DFT results

Q: What does GGA-PBEsol give for diffusion of the Ti self-interstitial along the (113) twin boundary in C54 TiSi2 (with a the shortest axis and c the longest) (remark: not checked against measurements)?
A: The segregation energy from the same defect in bulk TiSi2 (negative if bound) is -2.97 eV.